Calculated properties

According to r²SCAN, an ordered alloy with S on 1 of 16 Ge sites in Ge [Fd-3m] (neutral Ge15S cell of symmetry R3m) (remark: good to about 1 Å³) has a (V_alloy − V_host) per S atom of 5.8 Å³.